With r2SCAN with HSE06 band edges, we obtain for N_O in YScO3 (Pnma) (crystallographic site 8d, x/a = 0.19, y/b = 0.57, z/c = 0.69) an emission width at 300 K (electron capture at charge 0) of 0.67 eV.
With r2SCAN with HSE06 band edges, we obtain for F_O in SrY2O4 (Fd-3m) (remark: further charges may be stable) an emission width at 300 K (hole capture at charge -1) of 0.53 eV.
Calculations on Vac_H in BaZn3V2O8(OH)2 (R-3m) with r2SCAN with HSE06 band edges (remark: further charges may be stable; By its imaginary polar vibration the perfect crystal would distort at 0 K, and these numbers are for the undistorted form) yield an emission width at 300 K (electron capture at charge 0) of 0.53 eV.
With r2SCAN+rVV10 with HSE06 band edges, we obtain for Te_i in In2Te3 (I41md) (remark: further charges may be stable) an emission width at 300 K (hole capture at charge -2) of 0.31 eV.